Calculated properties

## CdF₆Si (space group R3̄)
HSE06 results
average electron effective mass: 0.59 m_0

## GeMgO₈P₂ (space group C2/m)
WC results
average electron effective mass: 0.58 m_0

## AsCsKNa (space group P3̄m1)
r²SCAN results
average electron effective mass: 0.17 m_0

## Cl₆Fr₂ScTl (space group Fm3̄m)
HSE06 results
average electron effective mass: 1.22 m_0